DFT results

PBE0-D3(BJ) gives the gas-phase reaction Bi(SMe)3 → Bi(SMe)2 + SMe a Bi-S bond distance to the departing ligand in the reactant complex of 2.520 Å, a cumulative Wiberg-Mayer bond order of the leaving ligand to the remaining fragment of 0.91, a relaxed stretching force constant of the bond being broken of 152 N/m, a QTAIM charge of the leaving ligand in the reactant of -0.37 e and an electronic dissociation energy to unrelaxed fragments of 249 kJ/mol.